DFT results

When a Cl atom (in C2H6ClSi; bonded to Si) of reacted SiMe2Cl2 (split into C2H6ClSi (on Si) and Cl (on Si)) on clean (100) surface of silicon with p(2×2) ordering of buckled dimers (surface coverage 0.85 nm⁻²) is calculated with r²SCAN+rVV10 (remark: other products may be lower), the bond length Cl-Si is 2.10 Å and the height above the adsorbate-free surface's top heavy atom is 1.6 Å. When a Cl atom (in C3H7Cl2Si; bonded to Si; accepting an H bond from O; one of 2 alike) of the adsorbed product of the step O-H* + Si(nPr)Cl3 → O-Si(nPr)Cl2* + HCl on OH-terminated α-cristobalite SiO2(101) bearing 4.9 single Si–OH groups per square nanometer (surface coverage 0.61 nm⁻²) is calculated with r²SCAN+rVV10 (remark: the product may have lower forms), the bond length Cl-Si is 2.05 Å, the hydrogen-bond length from H to its acceptor (accepted from O) is 2.46 Å and the height above the adsorbate-free surface's top heavy atom is 1.5 Å. We ran r²SCAN+rVV10 on a Cl atom (bonded to Si, and to Zn of the surface) of intact adsorbed SiH2Cl2 on clean amorphous InGaZnO4 (surface coverage 0.86 nm⁻²) (remark: one small patch, and a learned potential made the glass; at best metastable, as a reacted form is lower) and found that its bond length Cl-Si is 2.10 Å, its bond length Cl-Zn (to the surface) is 2.53 Å and its height above the adsorbate-free surface's top heavy atom is 0.6 Å.